According to OFR2, a neutral S interstitial in CdZnS2 (F-43m) (32-atom cell, from the pure elements) (remark: doubtful: it includes the strain energy of another functional's geometry) has a formation enthalpy of 1.4 eV. At the DFT (LDA) level, Y(i) (q = 0) in YScFe2CGe2 (Cm) (28-atom host supercell, chemical potentials taken from the elemental phases) (remark: doubtful: it includes the strain energy of another functional's geometry) shows a formation enthalpy of 2.8 eV. At the DFT-HSE06 level, Na(Zr) (q = 0) in Na2MgZrSe4 (P2/m) (32-atom host supercell, chemical potentials taken from the elemental phases) (remark: doubtful: it includes the strain energy of another functional's geometry) shows a formation enthalpy of 6.3 eV. At the PET-OMat-S (machine-learned potential) level, Sn(Si) (q = 0) (site 2 of 3) in Sn2Si3 (I-4m2) (Si-rich case, periodic cell with 30 atoms) shows a formation enthalpy of -0.3 eV. At the optB88-vdW level, V(Sr) (q = 0) (8-fold site) in Sr3IrO6 (P21/c) (40-atom host supercell, chemical potentials taken from the elemental phases) (remark: not the ground state; doubtful: it includes the strain energy of another functional's geometry) shows a formation enthalpy of 7.1 eV. At the DFT-HSE06 level, V(N) (q = 0) (site 6 of 6) in Hf6ZrCN6 (R3m) (42-atom host supercell, chemical potentials taken from the elemental phases) (remark: doubtful: it includes the strain energy of another functional's geometry) shows a formation enthalpy of 3.2 eV. According to r2SCAN+SOC, a neutral B interstitial in Hf2ZrAgN (P4/mmm) (30-atom cell, from the pure elements) (remark: doubtful: it includes the strain energy of another functional's geometry) has a formation enthalpy of -0.2 eV. At the TM level, O(i) (q = 0) in fluorite plutonium(IV) oxide (Pu-rich case, periodic cell with 24 atoms) (remark: doubtful: it includes the strain energy of another functional's geometry) shows a formation enthalpy of 5.2 eV.